Simulation summary

## CoNiAl₂ (102) (P4/mmm)
RPBE results
remark: on (102), next to Al, Co and Ni
energy of N2's fragments side by side in RPBE: 0.69 eV

## Ni8ZnSi2 (C2/m), (51-1) surface
RPBE results
remark: on (51−1), next to Ni and Zn
energy of N2's fragments side by side in RPBE: 0.56 eV

## Mn₂FeZnN (100) (P4/mmm)
RPBE results
remark: on the MnZn side of (100), next to Mn and Zn
energy of N2's fragments side by side in RPBE: 1.54 eV

## Mn₃NiP₂ (010) (Pmc2₁)
RPBE results
remark: on (010), next to Mn and Ni
energy of N2's fragments side by side in RPBE: 0.54 eV

## La₃Pt₂Cu (101) (Pnma)
RPBE results
remark: on (101), next to Cu and La
energy of N2's fragments side by side in RPBE: -3.21 eV

## Pu₃InN (111) (Pm-3m)
RPBE results
remark: on (111), next to In and Pu
energy of N2's fragments side by side in RPBE: -1.92 eV

## Heusler Ni₂ZrIn (110) (Fm-3m)
RPBE results
remark: on (110), next to In, Ni and Zr
energy of N2's fragments side by side in RPBE: -0.31 eV

## Mn₁₁Sb₈ (010) (Pmn2₁)
RPBE results
remark: on the MnSb side of (010), next to Mn and Sb
energy of N2's fragments side by side in RPBE: -0.80 eV

## Ca₂InN (001) (Cmcm)
RPBE results
remark: on (001), next to Ca and In
energy of N2's fragments side by side in RPBE: 1.71 eV

## CrNiP (210) (Pnma)
RPBE results
remark: on (210), next to Cr and P
energy of N2's fragments side by side in RPBE: 1.63 eV

## YNi₂P₂ (103) (I4/mmm)
RPBE results
remark: on (103), next to Ni, P and Y
energy of N2's fragments side by side in RPBE: 1.03 eV

## TmPtGa (210) (Pnma)
RPBE results
remark: on (210), next to Ga, Pt and Tm
energy of N2's fragments side by side in RPBE: 0.20 eV

## CaMnC (001) (P4/nmm)
RPBE results
remark: on (001), next to C and Ca
energy of N2's fragments side by side in RPBE: -2.58 eV